Computed values

Calculations on Ti6Nb21C26 (titanium niobium carbide) in Fm-3m with r2SCAN yield a mass per unit volume of 7.10 g/cm³, an energy above the lowest-energy combination of other phases of 12 meV/atom, a cohesive energy (E_coh) of 7.55 eV atom⁻¹ and a density of states at the Fermi level of 0.28 per eV per atom.
Calculations on CdTi4(AsO4)6 in P21/c with r2SCAN yield a formation enthalpy of -2.00 eV atom⁻¹.
Calculations on NbPtAl intermetallic in Cmcm with r2SCAN yield an energy above the lowest-energy combination of other phases of 37 meV/atom, a cohesive energy (E_coh) of 6.00 eV atom⁻¹ and a density of states at the Fermi level of 0.54 per eV per atom.
With HSE06, we obtain for SrHfAsN in P4/nmm a calculated band gap of 0.54 eV.